Simulation summary

Q: What does r2SCAN+rVV10 give for a surface Ir atom (bonded to 9 Ir, and to Cl of the adsorbate; level with the adsorbate-free surface's top heavy atom; one of 6 alike) beside reacted SnCl4 (split into Cl3Sn (on Ir) and Cl (on Ir)) on adsorbate-free Ir (111) facet (coverage 0.98 per nm²) (remark: other products may be lower)?
A: The d_min(Ir–Ir) is 2.64 Å, the upper end of the Ir–Ir bond-length range is 2.78 Å and the interatomic distance of the Ir-Cl bond (substrate to adsorbate) is 2.50 Å.